rhombohedral B2AsSb [R3m, #160], (11-20) surface plane, 7.1 Å thin film / PBE / electron affinity 4.63 eV